Simulation summary

W(110)-(2×1)-O (θ = 1/2, 3-fold hollow sites), surface W atom (bonded to H, O and 10 W, and to Si of the adsorbate; 1.1 Å below the adsorbate-free surface's top heavy atom) beside the adsorbed product of the step SiH3(NiPr2) → SiH3* + NiPr2*, surface coverage 0.88 nm⁻² | RPBE ΔSCF on r2SCAN+rVV10 geometries (remark: its lab check passed, but had no case like this; the product may have lower forms) | binding energy of the W 4f7/2 photoemission line (zero at the Fermi level, calibrated using one measured line) 31.49 eV | W 4f7/2 core-level shift with respect to the substrate line 0.10 eV